Q: What does PBE give for the (011) surface plane of RePt (space group Pmma)?
A: The surface energy is 2.27 J/m2.

Task: estimate the r²SCAN+rVV10 result for the (10-12) surface of LaAuSb (space group P63/mmc).
Answer: surface energy 1.05 J/m2

Q: What does r²SCAN+rVV10 give for the (001) surface plane of CsPt2Zn2 (space group I4/mmm) (alternative termination)?
A: The surface energy is 0.74 J/m2.

Q: What does r²SCAN+rVV10 give for the (0001) surface of LaPtP (space group P63/mmc)?
A: The surface energy is 1.70 J/m2.

Q: What does r²SCAN give for the (10-11) surface of HfPt3 (space group R-3m)?
A: The surface energy is 2.18 J/m2.

Q: What does r²SCAN+rVV10 give for the (201) surface plane of LaYTe3 (space group Pnma)?
A: The surface energy is 0.73 J/m2.

Q: What does r²SCAN give for the (11-20) surface of Ir5Ga (space group P63/mcm)?
A: The surface energy is 2.09 J/m2.

Q: What does r²SCAN give for the (001) surface plane of AcPd2Al (space group Cmcm) (alternative termination)?
A: The surface energy is 1.02 J/m2.

Q: What does r²SCAN+rVV10 give for the (001) surface plane of KNiSn3 (space group I4mm) (spin polarisation off)?
A: The surface energy is 0.71 J/m2.

Task: estimate the PBE result for the (111) surface of Au2Bi (space group Fd-3m).
Answer: surface energy 0.67 J/m2

Task: estimate the r²SCAN+rVV10 result for the (0001) surface of ScPdAs (space group P63mc).
Answer: surface energy 1.66 J/m2

Q: What does r²SCAN+rVV10 give for the (111) surface of Zr3Al (space group Pm-3m)?
A: The surface energy is 2.01 J/m2.

Q: What does r²SCAN+rVV10 give for the (101) surface of Sr2InN (space group Pm)?
A: The surface energy is 0.62 J/m2.

Q: What does PBE give for the (0001) surface plane of PaO2F (space group P-3m1)?
A: The surface energy is 0.40 J/m2.

Task: estimate the r²SCAN+rVV10 result for the (10-2) surface plane of Ba3PtN (space group P2_1/c).
Answer: surface energy 0.42 J/m2

Q: What does r²SCAN+rVV10 give for the (210) surface plane of Yb3SiO (space group Pnma)?
A: The surface energy is 1.40 J/m2.

Task: estimate the r²SCAN result for the (112) surface plane of CaPtAlSi2 (space group I4mm).
Answer: surface energy 1.02 J/m2

Task: estimate the r²SCAN+rVV10 result for the (211) surface plane of Cs2YbI4 (space group I4/mmm) (remark: perhaps lowered by a distortion).
Answer: surface energy 0.23 J/m2

Task: estimate the r²SCAN result for the (001) surface of CaHf3Pd2 (space group P4/mmm) (another cut).
Answer: surface energy 1.31 J/m2

Q: What does r²SCAN+rVV10 give for the (110) surface plane of Ba2Rh (space group Fm-3m)?
A: The surface energy is 0.61 J/m2.

Task: estimate the PBE result for the (331) surface plane of ScCu2Al (space group Fm-3m).
Answer: surface energy 1.54 J/m2

Q: What does r²SCAN+rVV10 give for the (0001) surface plane of SrCuSb (space group P6_3/mmc)?
A: The surface energy is 1.08 J/m2.

Task: estimate the r²SCAN+rVV10 result for the (2-1-12) surface plane of PbMg2I6 (space group P-31m).
Answer: surface energy 0.20 J/m2

Task: estimate the r²SCAN result for the (100) surface plane of TiBe (space group Pm-3m).
Answer: surface energy 2.78 J/m2